Computed values

1. oxidative addition reaction RuH₂(PF₃)₃ + HI → RuH₃I(PF₃)₃ in the gas phase: ωB97X-D3(BJ) first reactant's Hirshfeld charge on ruthenium 0.06 e, length of the reacting I–H bond in the second reactant 1.61 angstrom, Mayer bond order of the second reactant's reacting iodine–hydrogen bond 0.99, Hirshfeld charge on I in the second reactant -0.06 e
2. Nb monomer at a close-packed step on Ir(100): DFT (PBEsol) (remark: the same calculation in r2SCAN+rVV10 missed its lab check on metal adatoms) step-foot adsorption energy, E_ads = E(slab+atom) − E(slab) − E(atom) -9.355 eV
3. (V_O + H) complex near the SiO₂/Si₀.₇₅Ge₀.₂₅(001) interface with Si₀.₇₅Ge₀.₂₅ coherently strained to Si, 1.8 Å into the amorphous SiO2 from interface 1: hybrid DFT (HSE06) (remark: one site in one model; its depth differs with its charge; this method missed its lab check) Fermi-contact term A_iso for Si-29, atom of highest spin density, q = 0 -424.5 MHz
4. InGaZnO₄ (IGZO) [P2/m], vacancy–silicon complex (VIn–SiGa), with its cations ordered, on the In site with 6 O neighbours at a mean 2.19 Å, net spin 1 μB at charge -1 and 0 μB at charge -2: DFT (r2SCAN) ΔQ (-1/-2) 1.04 amu^½ Å, largest atomic displacement between the -1 and -2 charge states 0.06 angstrom
5. NH₂/NH-terminated β-Si₃N₄(0001) with 6.0 NH₂ nm⁻² and 6.0 NH nm⁻², O atom (in C5H4F3O2, which has no bond to the surface; bonded to C; accepting 2 H bonds from N; one of 2 alike) of reacted trifluoroacetylacetone (enol) (split into C5H4F3O2 (with no bond to the surface) and H (on N)), coverage 0.67 per nm²: HSE06 ΔSCF on r2SCAN+rVV10 geometries (remark: its lab check passed, but had no case like this; other products may be lower) O 1s core ionization energy (relative to the vacuum level of the surface with no adsorbate, calibrated using one experimental peak) 534.90 eV
6. Y monomer on Rh(110): RPBE (remark: the same calculation in r2SCAN+rVV10 missed its lab check on metal adatoms) adatom adsorption energy E_ads (gas-phase atom as zero, negative if bound) -6.025 eV
7. the aqueous cleavage of the Ge-O bond of Ge(OGeH3)(OH)2-OGeH3 (a cluster model of GeO2) by H3PO4, 3 further explicit waters, etchant at 1 mol/L, associative path: PBE0-D3(BJ)/SMD//B3LYP-D4 (remark: this method missed its lab check) ΔGRC relative to isolated reactants (T = 25 °C) -2.8 kJ/mol, free-energy difference at 25 °C (first intermediate, an adduct, minus separated reactants) 24.9 kJ/mol, second-intermediate free energy referenced to the free reactants (adduct, 25 °C) 17.3 kJ/mol, ΔG of TS2 vs. separated reactants (Ge–O cleavage, 25 °C) 30.1 kJ/mol, Gibbs free energy of the product complex relative to the separated reactants at 25 °C 1.3 kJ/mol
8. amorphous indium-zinc oxide (1:1 In:Zn), O atom (neighbours Zn at 1.94 Å (which has 4 O), Zn at 2.08 Å (4 O), Zn at 2.09 Å (4 O), In at 2.18 Å (5 O); 2.6 Å from the defect) at interstitial H (charge -1; as H on metal; nearest metals Zn at 1.7 Å, Zn at 1.8 Å, Zn at 2.8 Å, Zn at 3.1 Å and In at 3.5 Å): r2SCAN ΔSCF (remark: not checked against measurements; a learned potential made the glass; usually not the lowest form at this charge; without the cell's charged background, about 0.2 eV higher per unit of positive charge) O 1s XPS binding energy shift vs. the mean over O atoms in the defect-free film -0.59 eV
9. reconstruction of clean monoclinic HfO₂(001) in which 2 F were then put in place of O at 8.5 per nm², recoil ejection of HfF from the surface, kick along the outward normal to the group HfF as a whole, which has 1 Hf-O and 5 Hf-F bonds to the surface and whose Hf lies 1.57 Å below the highest atom, 1.06 nm² cell at 0 K: r2SCAN molecular dynamics (remark: not checked against measurements; may be off, as the trajectory didn't conserve energy well; the threshold for a recoil of one of its atoms alone could be quite different) recoil threshold Eth, Hf removed as HfF₄ 6.21 eV
10. amorphous 2:3:1 indium-gallium-zinc oxide, Ga atom (bonded to 4 O; 3.58 Å from the defect) at an O vacancy (charge 0; the missing O was bonded to 2 In and 2 Ga; nearest metals Ga at 1.7 Å, In at 1.9 Å, Ga at 2.6 Å, In at 2.7 Å and Ga at 3.6 Å): DFT (r2SCAN) (remark: not checked against measurements; a learned potential made the glass; with the core hole its sign may differ) initial-state Ga 1s core-level binding energy shift relative to the Ga average in the defect-free film -0.54 eV, Ga 1s binding energy shift without final-state effects, relative to the same atom in the absence of the defect 0.03 eV
11. GaP (gallium phosphide) [F-43m], Ni_i at the P core of the Lomer edge dislocation, Burgers vector 1/2⟨110⟩, line along ⟨110⟩, glide plane (001), core structure: 5/7 ring, one defect per 15.4 Å of line: DFT (r2SCAN) (remark: the crystal between the cell's cores is strongly sheared) shortest interatomic distance from Ni in the bulk crystal (charge state 0) 2.26 angstrom, Löwdin charge of Ni in the bulk, charge state 0 0.52 e, relaxation volume in the bulk, charge state 0 6.0 Å^3
12. PbZrO₃ (lead zirconate) [Pbam], silver on the zirconium site (AgZr): hybrid DFT (HSE06) (remark: less sure for a partly filled d or f shell; the host's gap is unsure) ε(−1/−2) − Ev 0.74 eV, Ec − ε(−1/−2) 3.19 eV, ε(−2/−3) − Ev 0.99 eV, Ec − ε(−2/−3) 2.94 eV
13. reaction Mo(C6H6)2* + O* → Mo(cyclo[CCHCHCHCHCH])(C6H6)* + OH* on Mo(111): r2SCAN+rVV10//rev-vdW-DF2 (remark: this method puts whole depositions too far uphill; an adsorbate's ring lies on the surface, and has nearly left its metal) energy change of the surface reaction, each species adsorbed on its own -3.54 eV
14. polar Pca2₁ phase of ZrO₂ with 3.12 cat.% Zn and compensating vacancies on 1.56% of O sites, (111) film at +2% biaxial strain, one quasi-random Zr31ZnO63 cell, uniform polarization reversal through the tetragonal structure: DFT (r2SCAN) (remark: not checked against measurements) ferroelectric switching energy barrier 14.5 meV per formula unit, energy of the polarization-reversed state with respect to the starting state, for a fixed dopant arrangement 5.7 meV per formula unit, spontaneous polarisation along c, taken as half the switched charge 40.0 μC/cm²
15. cubic Y2O3 [Ia-3], Si on Y's site next to a vacancy of O, charge -3, on the Y site with 6 O at 2.25 to 2.33 Å, atom: O with 1 Si at 1.77 Å and 3 Y at 2.23 to 2.35 Å, 1.8 Å from the defect: PBEsol ΔSCF on r2SCAN geometries (remark: such values missed their lab check) ΔEB(O 1s) relative to the perfect crystal -0.18 eV
16. rutile tin dioxide, magnesium on the tin site (MgSn), charge -1, 1 unpaired electron: DFT (r2SCAN) Mg displacement from the ideal lattice site 0.00 angstrom